Within HSE06, CGe4Sn3 in P3m1 (uniaxial strain ε = +1% along [0001]) is found to have a calculated band-gap energy of 0.00 eV.
In experiments on Ga0.6Al0.4As (alloy, F-43m), the band gap is 1.92 eV (film, 296 K, band-edge photoluminescence peak energy, composition by AES). ordered Ga0.6Al0.4As in I-4m2 (fixed Ga3Al2P5 cell) was studied in r2SCAN+D3(BJ)+SOC, where its calculated band-gap energy equals 1.44 eV.
Measurements on unstrained NaBr (Fm-3m) find a band gap of 7.7 eV (single crystal). rock-salt sodium bromide (shear strain of +2.25% between the [110] and [001] directions) was studied in WC, where its calculated band-gap energy equals 4.00 eV.
Within r2SCAN, Ba3OS2 in P-3m1 is found to have a calculated band-gap energy of 2.47 eV.